{"formula": "TaCrAlC", "sg": "P-3m1, #164", "xc": "rSCAN", "theoretical electronic band gap [eV]": 0.00}
{"formula": "Y3AlO6", "sg": "R3, #146", "case": "-1.6% biaxial strain in the (0001) plane", "xc": "PBEsol", "lattice parameter along the a axis [Å]": 5.432, "c [Å]": 14.42, "density ρ [g/cc]": 5.269, "average nearest-neighbor distance [Å]": 2.015, "shortest O–X distance (X in the first shell) [Å]": 1.922, "distance from oxygen to the furthest atom in its first coordination sphere [Å]": 2.368}
{"formula": "Pt6ZnSn", "sg": "P4/mmm, #123", "case": "-1.2% uniaxial strain along [001]", "xc": "PBE", "D(E) averaged from about 0.2 eV below to about 0.2 eV above E_F [states/eV per atom]": 0.732, "strain-induced change in total energy [meV/atom]": 1.139, "tension-positive uniaxial stress [GPa]": -1.752}
{"formula": "Heusler Co2MnSi", "sg": "Fm-3m", "xc": "PBEsol", "remark": "doubtful", "D(E) averaged from about 0.2 eV below to about 0.2 eV above E_F [states/eV per atom]": 0.294, "arithmetic mean of the Voigt and Reuss shear moduli [GPa]": 118.1, "VRH Young's modulus [GPa]": 305.4, "elastic stiffness coefficient c11 [GPa]": 347.4, "elastic stiffness coefficient c12 [GPa]": 195.7, "Poisson's ratio (Hill)": 0.293}
{"formula": "HgZnSe2", "sg": "R3m, #160", "case": "+1.6% biaxial strain in the (11-20) plane", "xc": "PBE", "strain-induced change in total energy [meV/atom]": 3.182, "direction-averaged in-plane stress σ_ip (positive for tension) [GPa]": 1.329}
{"formula": "IrCuAs2I2", "sg": "P21/c, #14", "xc": "LDA", "V/N [Å^3/atom]": 20.7}
{"formula": "ZrCoP", "sg": "F-43m, #216", "xc": "TASK", "remark": "doubtful", "average electron effective mass [m_0]": 2.40}
{"formula": "Ba2Zn3As2O2", "sg": "I4/mmm", "xc": "PET-OMat-S (machine-learned potential)", "V/N [Å^3/atom]": 19.9}
{"formula": "NbTi3O8", "sg": "P2/m", "xc": "revPBE", "remark": "doubtful", "D(E) averaged from about 0.4 eV below to about 0.4 eV above E_F [states/eV per atom]": 0.339}
{"formula": "Pb3Ti2SnO9", "sg": "Cm, #8", "xc": "PBE", "remark": "without LO-TO splitting", "maximum zone-center phonon frequency (no LO-TO splitting) [cm-1]": 797}
{"formula": "ScCu", "sg": "Pm-3m", "case": "on the lattice of YCu", "xc": "PBEsol", "average nearest-neighbor distance [Å]": 2.965, "mean distance between the scandium site and the 8 closest atoms [Å]": 2.965}
{"formula": "Co11Pd3", "sg": "P3m1, #156", "case": "+2.4% biaxial strain in the (0001) plane, other dimensions held", "xc": "PBEsol", "net spin moment [μ_B/atom]": 1.45}